compound  symmetry  case  method  remark  formation energy [eV]
BaIr  P6$_3$/mmc, No. 194  neutral Ir vacancy, 32-atom cell, Ba-rich  PBEsol  doubtful  1.1
NaBa$_2$Ni$_3$O$_6$  Fmmm, No. 69  neutral Na self-interstitial, 24-atom cell, from the pure elements  SCAN  doubtful: it includes the strain energy of another functional's geometry  -0.1
Ba$_3$Ca$_3$As$_2$P$_4$  P$\bar{6}$2m, No. 189  neutral Ba vacancy, 36-atom cell, from the pure elements  PBEsol+D3(BJ)  doubtful: it includes the strain energy of another functional's geometry  4.7
CuGeO$_3$  -  neutral O vacancy (site 2 of 3) in a sheet, 30-atom cell, from the pure elements  r2SCAN  not the ground state  3.5
AuSnBi  F$\bar{4}$3m, No. 216  neutral Au-on-Sn antisite, 24-atom cell, from the pure elements  SevenNet-l3i5 (machine-learned potential)  -  0.0
Hf$_5$AgSn$_3$  P6$_3$/mcm, No. 193  neutral Hf-on-Ag antisite, 36-atom cell, from the pure elements  r²SCAN-L  doubtful: it includes the strain energy of another functional's geometry  1.1
Hf$_5$Ge$_4$  P6$_3$/mcm, No. 193  neutral Ge vacancy (8-fold site), 36-atom cell, Ge-rich  PBEsol  -  1.2
TlIn$_4$I$_5$  R$\bar{3}$m, No. 166  neutral In-on-I antisite (site 1 of 3), 30-atom cell, from the pure elements  HSE06  doubtful: it includes the strain energy of another functional's geometry  3.0
SrPd$_2$ZnGa  I$\bar{4}$m2, No. 119  neutral Zn vacancy, 25-atom cell, from the pure elements  OFR2  doubtful: it includes the strain energy of another functional's geometry  1.4
TaPtS$_2$Se$_2$  P3m1, No. 156  neutral Ta vacancy, 24-atom cell, from the pure elements  LDA  doubtful: it includes the strain energy of another functional's geometry  3.6
Ti5Ta5W2  C2/m  neutral W-on-Ta antisite (site 3 of 3), 36-atom cell, from the pure elements  vdW-DF3-opt1  doubtful: it includes the strain energy of another functional's geometry  -0.2
InAl$_4$AsSb$_4$  R3m, No. 160  neutral Al-on-As antisite, 70-atom cell, from the pure elements  SCAN+rVV10  doubtful: it includes the strain energy of another functional's geometry  2.4
La$_8$Sn$_5$Te  I$\bar{4}$, No. 82  neutral Sn vacancy (site 2 of 2), 28-atom cell, from the pure elements  PET-OMAD-S (machine-learned potential)  -  2.3
AlSCl  P21/m  neutral Cl vacancy, 48-atom cell, from the pure elements  r²SCAN+D3(BJ)-ATM  -  3.8
ZrMnPt$_2$  P4/mmm, No. 123  neutral Mn-on-Pt antisite, 32-atom cell, from the pure elements  SevenNet-0 (machine-learned potential)  -  1.8
Ba2SiS4  Ama2  neutral Ba vacancy (11-fold site), 28-atom cell, from the pure elements  HSE06  -  7.7
Sc$_6$Te$_3$SeS$_2$  C2/m, No. 12  neutral Te vacancy (site 1 of 2), 36-atom cell, from the pure elements  HSE06  doubtful: it includes the strain energy of another functional's geometry  3.6
Y$_8$CTe$_3$S$_3$  R$\bar{3}$m, No. 166  neutral Y vacancy (3-fold site), 30-atom cell, from the pure elements  MACE-MPA-0 (machine-learned potential)  -  1.6
TaSn2S4Se2  P1  neutral Se vacancy (next to 1 Sn and 2 Ta), 36-atom cell, from the pure elements  PET-OMAD-S (machine-learned potential)  doubtful: it includes the strain energy of another functional's geometry  1.4
YSc$_6$InN$_8$  R3m, No. 160  neutral N vacancy (site 8 of 8), 48-atom cell, from the pure elements  PBEsol  -  3.2
CsMg$_3$CdAs$_3$  Pmm2, No. 25  neutral As-on-Mg antisite (site 1 of 3), 32-atom cell, from the pure elements  MS-B86bl  doubtful: it includes the strain energy of another functional's geometry  2.2
YMnPt$_6$  P4/mmm, No. 123  neutral Mn vacancy, 32-atom cell, from the pure elements  SevenNet-0 (machine-learned potential)  -  1.9
Ca$_4$Al$_3$Si  Pmm2, No. 25  neutral H interstitial, 32-atom cell, from the pure elements  r2SCAN  -  -0.5
pinchite (Hg$_5$O$_4$Cl$_2$)  -  neutral Hg vacancy (site 3 of 3), 44-atom cell, from the pure elements  r2SCAN  -  3.5